Simulation summary

Within rev-vdW-DF2, Sc in place of one Rh atom 4.0 Å below the Rh(110) surface is found to have a perpendicular height of scandium measured from the outermost atoms of the clean surface of -3.86 Å, a shift of Sc from its lattice site of 0.10 Å, a Sc–Rh NN distance of 2.69 Å, a Bader net atomic charge Q(Sc) of 1.44 e and a largest shift in a host atom's position of 0.09 Å.